{"formula": "ScGa2AlO6", "sg": "Cm", "xc": "LDA", "remark": "doubtful", "hole effective mass mh* harmonically averaged over directions [mₑ]": 5.042}
{"formula": "CaGdCuO4", "sg": "I4mm", "xc": "PBEsol", "mass per unit volume [g/cm3]": 6.586, "mean distance to the closest neighbouring atom [angstrom]": 2.014, "a-axis length [angstrom]": 3.726, "unit-cell parameter c [angstrom]": 11.80, "⟨dNN⟩ (Ca site, 9-fold coordination) [angstrom]": 2.560}
{"formula": "NiCu2", "sg": "C2/m", "xc": "MACE-MPA-0 (machine-learned potential)", "formation energy [eV per atom]": 0.02}
{"formula": "Ti2CN", "sg": "R-3m", "xc": "rev-vdW-DF2", "average DOS within approximately ±0.2 eV of the Fermi level [states/eV per atom]": 0.332, "average Fermi velocity [10⁵ m/s]": 5.992}
{"formula": "BeCdZnS3", "sg": "P3m1", "xc": "LDA", "CBM effective mass [mₑ]": 0.18}
{"formula": "B-Ta2O5", "case": "+6.75% shear, axes [001] and [010]", "xc": "r2SCAN", "remark": "doubtful", "CBM effective mass [mₑ]": 1.14}
{"formula": "RuGe", "sg": "P6_3/mmc", "case": "optimized from the NiAs prototype", "xc": "MACE-MPA-0 (machine-learned potential)", "remark": "doubtful: it relaxed to a cell whose proportions differ from the given one's by over 8%", "average volume per atom [Å³/atom]": 15.4}
{"formula": "ZnSnN2", "sg": "R3m", "case": "cell parameters taken from ZnGeN2", "xc": "PBE0", "computed smallest direct gap [eV]": 0.799}